HSE gives TaLa2N3 in C2/c, #15 a computed energy band gap of 0.00 eV.

HSE predicts that Mg4CsP3 in P4/mmm, #123 has a computed energy band gap of 2.02 eV.

GW (G0W0 from r2SCAN) predicts that Sb2TeS2 in R3m, #160 has a computed energy band gap of 0.99 eV.

HSE predicts that C14H17NO3 in P-1, #2 has a computed energy band gap of 3.27 eV.

r2SCAN+rVV10 predicts that C8H8O14P2Sn4 in P2_1/c, #14 has a computed energy band gap of 2.75 eV.

HSE predicts that Ta2AmO7 in C2/m, #12 has a computed energy band gap of 1.71 eV.

HSE gives MgCaSe2 in Cmcm, #63 a computed energy band gap of 3.19 eV.

HSE gives UCe2Rb2S6 in C2/m, #12 a computed energy band gap of 2.73 eV.

HSE predicts that C8H12NNaO10 in P-1, #2 has a computed energy band gap of 3.75 eV.

HSE gives Mg4Cu11O15 in Pm, #6 a computed energy band gap of 3.15 eV.

HSE gives GaTlGeF6 in C2, #5 a computed energy band gap of 5.62 eV.

HSE gives cubic perovskite NiAgF3 a computed energy band gap of 3.62 eV.

HSE gives AcLi2RbSb2 in P-3m1, #164 a computed energy band gap of 1.30 eV.

HSE gives NpSrLi2F8 in C2, #5 a computed energy band gap of 4.06 eV.

HSE gives pyrochlore Ti2Tb2O7 (remark: 4f levels left out) a computed energy band gap of 4.49 eV.

HSE predicts that PdKRb2O2 in Pnnm, #58 has a computed energy band gap of 1.83 eV.

r2SCAN+rVV10 predicts that HgAgTlCl5 in C2/c, #15 has a computed energy band gap of 0.00 eV.

r²SCAN gives Au2RhLa2 in C2/m, #12 a computed energy band gap of 0.00 eV.

HSE predicts that TlNaK2Cl6 in P2_1/c, #14 has a computed energy band gap of 3.63 eV.

HSE predicts that CsTbTe4 in P4/nbm (remark: 4f levels left out) has a computed energy band gap of 0.69 eV.

HSE gives CaSeO4 in Cmcm, #63 a computed energy band gap of 5.93 eV.

r²SCAN predicts that Pt3MnMg2 in Cmmm, #65 has a computed energy band gap of 0.00 eV.

HSE predicts that Cu2AsO4Cl in P2_1/m, #11 has a computed energy band gap of 3.18 eV.

HSE gives C12H10Cl2HgN2O4 in P-1, #2 a computed energy band gap of 3.36 eV.

HSE gives Zr2Hf3CaN6 in C2/m, #12 a computed energy band gap of 0.00 eV.

HSE predicts that CaMn5Cl12 in C2/m has a computed energy band gap of 4.77 eV.

HSE predicts that Cm(NO3)(SO4)·3H2O in P21/m has a computed energy band gap of 5.09 eV.

HSE gives Tl2BiW3O12 in R-3m a computed energy band gap of 0.34 eV.

r2SCAN+rVV10 predicts that In3TmSm2Se6 in C2/m, #12 (remark: 4f levels left out) has a computed energy band gap of 0.78 eV.

HSE predicts that NbIn2Cl6 in P2_1/c, #14 has a computed energy band gap of 1.48 eV.

HSE gives K2Pd2NpSe4 in C2/m a computed energy band gap of 0.00 eV.

HSE predicts that TiOS in P2_1/m, #11 has a computed energy band gap of 1.54 eV.